Simulation summary

Q: What does HSE06-D3(BJ)//r2SCAN+rVV10 give for the etch step (*O)2SiF2 + HF(g) + HF(g) → (*O)SiF3 + *OH + HF(g) (HF breaking the Si-O back bond, with a second HF as the proton's relay; once the site has reacted with 1 HF) on amorphous SiO2 surface with an OH density of 4.1 nm⁻² (initial Si site coordination: 2 F at 1.57/1.57 Å + 2 O at 1.61/1.61 Å, A_cell = 1.45 nm²) (remark: r2SCAN+rVV10 missed its lab check on barriers; one patch of a glass that a learned potential made; one site of one small amorphous model; the surface is metastable, as it has a lower form)?
A: The activation energy Ea, referenced to the adsorbed state is 1.44 eV, the transition-state energy relative to the separated reactants is 0.27 eV and the reverse reaction barrier with the products still adsorbed is 1.09 eV.

Task: estimate the rev-vdW-DF2 result for adsorbed CH3Cl on Mo(111).
Answer: shortest adsorbate-to-substrate Cl–Mo bond distance 2.61 Å, adsorbate C–H bond length 1.09 Å and adsorbate C–Cl bond length 1.82 Å

Task: estimate the harmonic transition-state theory on optB88-vdW//rev-vdW-DF2 result for the reaction acac* + O* → CH3C(O)CHC(CH2)O* + OH* on Rh(211) (acac: acetylacetonate) (remark: the same calculation in rev-vdW-DF2 missed its lab check on barriers; a lower path, on which other bonds change too, may exist; the barrier may be too low, as DFT didn't follow the whole path).
Answer: lg(kf/s⁻¹) at 200 °C, site-normalised, unit coverages 2.7, lg(kf/s⁻¹) at 300 °C, site-normalised, unit coverages 4.2, lg(kf/s⁻¹) at 400 °C, site-normalised, unit coverages 5.2 and log10(k_rev/s⁻¹) at 300 °C, per site at unit coverages 2.5

Task: estimate the optB88-vdW//rev-vdW-DF2 result for the reaction SiClI2* → SiClI* + I* on Si-terminated CoSi2(111) (remark: the same calculation in rev-vdW-DF2 missed its lab check).
Answer: Ea from the adsorbed reactant 0.05 eV

Task: estimate the scalar-relativistic MP2 result for an isolated pair of neutral Ge and Hf atoms (lowest electronic state found, spin-unrestricted) (remark: unlike r2SCAN's).
Answer: N↑ − N↓ at 1.3 Å separation 0.00

Q: What does HSE06 on r2SCAN geometries give for a Ga atom (bonded to 4 O at 1.81 to 1.86 Å) in amorphous form of InGaZnO4 (defect-free quenched configuration #7) (remark: such values missed their lab check; a learned potential made the glass)?
A: The C_Q(⁷¹Ga) is -13.1 MHz.

Task: estimate the DFT-r2SCAN result for a free-standing wire, 0.49 nm across and running along [110], of RuAl [#221] (modeled as a periodic Al3Ru3 cell of 6 atoms) (remark: partly reconstructed from the ideal cut; magnetic here, unlike the bulk, perhaps spuriously; functionals differ widely on its moments; its moments gain little, and may vanish with more k-points).
Answer: electronic density of states at the Fermi energy, N(EF) 0.342 states/(eV atom)

Q: What does DFT-HSE06 give for one Au adatom on unsupported puckered single-layer SnS?
A: The most positive thermodynamically stable charge is 1 e and the minimum stable charge state is -1 e.

Task: estimate the DFT-HSE06 result for V_O near the SiO2/4H-SiC(11-20) interface (at a depth of 4.9 Å in amorphous SiO2 from interface 1, 2-fold coordinated by Si) (remark: one site in one model; not converged with the cell's size; this method missed its lab check; includes rebonding).
Answer: total mass-weighted displacement, +2/0 19.7 amu^½ Å

Task: estimate the r2SCAN+rVV10 result for calcium-doped ZrO2 in the polar Pca2_1 phase, Ca on 3.12% of cation sites with compensating V_O on 1.56% of O sites ((111) film, 0% epitaxial strain, one Zr31CaO63 SQS supercell) (remark: not checked against measurements).
Answer: lattice parameter a 5.273 Å, lattice constant b 5.067 Å and lattice constant c 5.102 Å

Q: What does r2SCAN+rVV10 give for the reaction Hf(NMe2)4 → C8H23HfN4* + H* (by C-H scission; Hf(NMe2)4 = tetrakis(dimethylamido)hafnium) at a full inhibitor layer of methanethiol (bound by MeSH → CH3S* + ½ H2; 6.1 per nm²), less one molecule per cell, on clean Cu(111) (supercell area of 1.48 nm²) (remark: the inhibitors move aside, over an unknown barrier)?
A: The d(C–H) of the reacting pair at the TS is 1.92 Å, the d(H–Cu) of the reacting pair at the TS is 1.85 Å and the d(C–Cu) of the reacting pair at the TS is 3.01 Å.

Q: What does scalar-relativistic CCSD(T) give for a neutral Ru atom interacting with a neutral Ir atom in vacuum (lowest electronic state found, head-on collision, vs. center-of-mass energy) (remark: not checked against measurements; lacks spin-orbit coupling, which matters here)?
A: The distance of closest approach at 1 eV is 1.755 Å, the distance of closest approach at 3 eV is 1.689 Å, the distance of closest approach at 10 eV is 1.558 Å, the distance of closest approach at 30 eV is 1.391 Å and the distance of closest approach at 100 eV is 1.172 Å.

Q: What does rev-vdW-DF2 give for an ordered monolayer of the alkyne C10H18 (Si-H* + R-C≡CH → Si-CH=CHR*, R = octyl) on (111)-oriented silicon passivated with one hydrogen atom on each topmost atom (surface density 5.21 molecules per nm², 2 in each cell) (remark: not checked against measurements)?
A: The energy of reaction per attached molecule starting from the unfunctionalised substrate and the gas (negative if downhill) is -2.25 eV and the ΔE_rxn per unit area (vs uncoated surface + gas, negative if exothermic) is -11.7 eV/nm².

Task: estimate the RPBE//rev-vdW-DF2 result for the reaction CH3OH* → CH3* + OH* on Si-terminated NiSi2(111).
Answer: Ea from the adsorbed reactant 0.82 eV and apparent activation barrier, referenced to the gas-phase reactant 0.85 eV

Q: What does HSE06 on r2SCAN geometries give for a Zn atom (bonded to 5 O at 2.05 to 2.31 Å) in amorphous phase of In-Ga-Zn-O with 1:1:2 cation stoichiometry (defect-free quenched configuration #5) (remark: such values missed their lab check; a learned potential made the glass)?
A: The ⁶⁷Zn C_Q is -14.6 MHz.

Task: estimate the ωB97M-V/SMD//B3LYP-D4 result for the second transition state in the aqueous cleavage of the Si-N bond of Si(OPO(OH)2)(OH)2-NHSiH3 (a cluster model of nitride in phosphoric acid) by HF (3 further explicit waters, etchant at 1 mol/L, associative path; at this point: Si-N breaks).
Answer: Wiberg bond order (WBO) of the silicon–nitrogen bond to the leaving group 0.12, intrinsic atomic orbital partial charge on the central silicon atom 1.98 e and leaving-nitrogen IAO charge -0.99 e

Task: estimate the HSE06 ΔSCF on r2SCAN+rVV10 geometries result for a surface As atom (bonded to 3 Ga, and to Hf of the adsorbate; 0.3 Å below the adsorbate-free surface's top heavy atom) beside the adsorbed product of the step HfCl4 → HfCl3* + Cl* on bare GaAs(110) (coverage 0.74 per nm²) (remark: its lab check passed, but had no case like this; its calibration, in a metal, may not carry over; the product may have lower forms).
Answer: As 3d5/2 binding energy (referenced to the vacuum level of the adsorbate-free surface, calibrated to one measured line) 45.98 eV

Q: What does CCSD(T)//ωB97X-D3(BJ) give for the electron-impact fragmentation of InCl(NH2)2 gas into the cation In(NH2)2⁺ and the atomic anion Cl⁻ (remark: not checked against measurements)?
A: The 0 K thermochemical threshold energy is 7.22 eV.

Task: estimate the rev-vdW-DF2 result for the reaction cyclo[CH2CH2CH2CH2CH]* → cyclo[CH2CH2CH2CHCH]* + H* on Si-terminated HfSi(210) (axes b < c < a) (remark: this method missed its lab check).
Answer: Ea from the adsorbed reactant 0.37 eV

Task: estimate the rev-vdW-DF2 result for the reaction Ru(EtCp)2* → Ru(cyclo[C(CHCH3)CHCHCHCH])(EtCp)* + H* on Ru(0001) (remark: this method missed its lab check).
Answer: Ea from the adsorbed reactant 0.39 eV and apparent activation barrier, referenced to the gas-phase reactant -1.06 eV

Task: estimate the harmonic transition-state theory on rev-vdW-DF2 result for the formation of Ti(NH3)* and N(CH3)2* from Ti(N(CH3)2)(NH3)* on TiN(100) terminated by both N and Ti atoms (remark: this method missed its lab check on barriers; only an estimate, as no saddle converged).
Answer: log10 of the forward rate coefficient in s⁻¹ at 200 °C -0.1, log10 of the forward rate coefficient in s⁻¹ at 300 °C 2.4, log10 of the forward rate coefficient in s⁻¹ at 400 °C 4.1 and log10(k_rev/s⁻¹) at 300 °C, per site at unit coverages 13.1

Task: estimate the ωB97X-D3(BJ) result for the gas-phase formation of WO(SiH3)F3 and SiH3F from WOF4 and Si2H6 by silylation.
Answer: distance between the W and F atoms of the reacting bond in the first reactant 1.85 Å, W-F Mayer BO (reacting bond, reactant 1) 1.02, Hirshfeld partial charge on the W atom of the first reactant 1.01 e, length of the reacting Si–Si bond in the second reactant 2.33 Å, Si–Si Mayer BO (reacting bond of reactant 2) 0.95 and Hirshfeld charge of the reacting Si atom in the second reactant 0.2 e

Q: What does r2SCAN+rVV10 give for a polar o-phase (Pca21) ZrO2 (111) film with 5 layers of metal ions and vacuum on both sides (polarization along c, 1 F⁻ adsorbed on the positive surface and 1 H⁺ on the negative surface per 46 Å² cell) (remark: not checked against measurements; sensitive to the arrangement of H)?
A: The E_vac(P+ face) − E_vac(P− face) is 1.13 eV and the shift in bulk-based ionization potential from the bare-slab value (averaged over both surfaces) is -0.42 eV.

Q: What does rev-vdW-DF2 give for aminobenzene on an otherwise adsorbate-free Pd(111) facet (molecular adsorption, coverage 0.95 nm⁻²) (remark: the same calculation in r2SCAN+rVV10 missed its lab check)?
A: The adsorption energy, defined as E(adsorbate/surface) − E(surface) − E(free adsorbate) is -2.22 eV.

Q: What does CCSD(T)//PBE0-D3(BJ) give for the gas-phase reaction [InMe2(OAc)]2 → 2 InMe2(OAc) (remark: not checked against measurements)?
A: The heat of dissociation at 298 K is 90.3 kJ mol⁻¹.

Task: estimate the r2SCAN+rVV10 result for SiMe3(NHSiMe3) adsorbed on fluorinated monoclinic HfO2(-111), with 18.3 F per nm² (coverage 0.76 per nm², intact) (remark: the surface is metastable, as it has a lower form; a bond of the surface opens).
Answer: Bader net charge on the adsorbed molecule or its fragments 0.08 e and vacuum-level change caused by the adsorbate -0.08 eV

Q: What does HSE06 on r2SCAN geometries give for an O atom (neighbours Ga at 1.88 Å (which has 3 O), Zn at 2.06 Å (4 O), Zn at 2.09 Å (4 O), In at 2.30 Å (5 O); 2.35 Å from the defect) at an O vacancy (charge +1; the missing O was bonded to 1 In, 1 Ga and 1 Zn; nearest metals Ga at 1.7 Å, In at 1.9 Å, Zn at 2.0 Å, Ga at 3.2 Å and Zn at 3.5 Å) in amorphous In-Ga-Zn oxide (In:Ga:Zn = 2:1:1) (remark: a learned potential made the glass; this form is never the stable one in HSE06)?
A: The s-orbital spin population in the atom's PAW sphere is 0.008 electrons and the spin-up minus spin-down p occupancy of the atom's PAW sphere is 0.064 electrons.

Q: What does DFT-r2SCAN give for vacant O site in amorphous In–Zn oxide (In:Zn = 2:1) (168-atom supercell, sample 4) (remark: a learned potential made the glass; not checked against measurements)?
A: The effective long-range hopping barrier with the deepest site as energy zero, charge +2 is 1.18 eV.

Q: What does ωB97M-V//ωB97X-D3(BJ) give for the gas-phase dissociation MoO2(NH2)⁻ → MoO2 + NH2⁻ (remark: not checked against measurements)?
A: The dissociation energy at 0 K is 5.23 eV.

Q: What does RPBE ΔSCF on r2SCAN+rVV10 geometries give for a surface Ir atom (bonded to H and 9 Ir, and to Si of the adsorbate; 1.1 Å below the adsorbate-free surface's top heavy atom; one of 4 alike) beside reacted Si2H6 (split into HOSi (with O from the slab, on Ir), 4 × H (on Ir) and SiH (on Ir and O)) on Ir(111), with a quarter layer of O in fcc hollows (2×2) (coverage 0.98 per nm²) (remark: its lab check passed, but had no case like this; other products may be lower)?
A: The BE(Ir 4f7/2) relative to the Fermi edge with single-line experimental calibration is 60.71 eV and the Ir 4f7/2 relative binding energy (substrate line set to zero) is -0.10 eV.

Task: estimate the r2SCAN with spin–orbit coupling + Boltzmann transport with a constant mean free path result for Pd2Be [I4/mmm] (r2SCAN structure) (remark: the same calculation in r2SCAN missed its lab check).
Answer: apparent Hall density at T = 295 K based on the magnitude of the average RH 21.1 ×10²² cm⁻³ and Hall mobility at 295 K normalized to a 1 nm mean free path 0.323 cm2/V·s

Task: estimate the r2SCAN+rVV10 result for the reaction O-H* + Ru(EtCp)2 → O-Ru(EtCp)* + EtCpH (Ru(EtCp)2 = bis(ethylcyclopentadienyl)ruthenium) at a full inhibitor layer of bis(dimethylamino)dimethylsilane (bound by SiMe2(NMe2)2 + H* → SiC4H12N* + C2H7N; 1.8 per nm²) on amorphous Al2O3 surface with an OH density of 7.2 nm⁻² (supercell area of 1.11 nm²) (remark: not checked against measurements; one patch of a glass that a learned potential made; the slab has a lower form).
Answer: transition-state energy relative to the separated reactants 2.73 eV, activation energy Ea referenced to the adsorbed state 3.44 eV, shift of the transition-state energy by the inhibitor, inhibited less uninhibited surface, each at its best site 1.86 eV, reaction energy to the adsorbed products, relative to the separated reactants 2.36 eV and reaction energy to the fully separated products, referenced to the separated reactants 3.09 eV